Calculated properties

With HSE06 ΔSCF on r2SCAN+rVV10 geometries, we obtain for an O atom (bonded to C, and to Zn of the surface; accepting an H bond from O) of intact adsorbed hexafluoroacetylacetone (enol) on InGaZnO4 (amorphous, bare surface) (adsorbate coverage of 0.86 per nm²) (remark: not checked against measurements; one small patch, and a learned potential made the glass; at best metastable, as a reacted form is lower; a bond of the surface opens) a core-level O 1s binding-energy shift (relative to O bonded to C in gaseous Hhfac) of -0.90 eV.